DFT results

We ran DFT (PBE) on Ag substituting for Ru in LaRu2P2 (I4/mmm) (10% Ag) and found that its average DOS within approximately ±0.4 eV of the Fermi level is 0.518 states/eV per atom.